Computed values

DFT-r2SCAN run on NbGe(210) surface [P213] finished: work function = 4.4 eV
DFT-r2SCAN run on Pd4Ag3 [R-3m], (10-17) surface finished: work function = 4.9 eV